Calculated properties

Crystal & Space group & Functional & Remark & Net magnetic moment [μB per atom] \\
\hline
WSbI & P63mc, #186 & r2SCAN+rVV10 & - & 0.00 \\
NaBe6Al4SbO15 & R3m, #160 & r2SCAN meta-GGA & - & 0.00 \\
Be3P2 & Ibam, #72 & r2SCAN meta-GGA & - & 0.00 \\
RhSi2 & Fm-3m & DFT (PBEsol) & - & 0.00 \\
Ti2V4C5 & R-3m, #166 & r2SCAN meta-GGA & - & 0.00 \\
CuP2Se & C2/m & r2SCAN meta-GGA & - & 0.00 \\
Tm2O2(O2) & C2/m, #12 & r2SCAN meta-GGA & 4f moments left out & 0.00 \\
WC-type TaC & - & r2SCAN meta-GGA & - & 0.33 \\